HgAsBr (space group P2_1/m, monoclinic) was studied in r²SCAN+rVV10, where its average Bader volume of Hg equals 26.1 Å^3, its average Bader volume of As equals 29.4 Å^3 and its average Bader volume of Br equals 33.0 Å^3.
Within r²SCAN, BaRh2Ge2 (space group I4/mmm, tetragonal) is found to have an absorption cross section per unit volume of a small sphere in water from 400 to 700 nm of 17 μm²/μm³ and an absorption cross section per unit volume of a small sphere in water from 700 to 1350 nm of 6.0 μm²/μm³.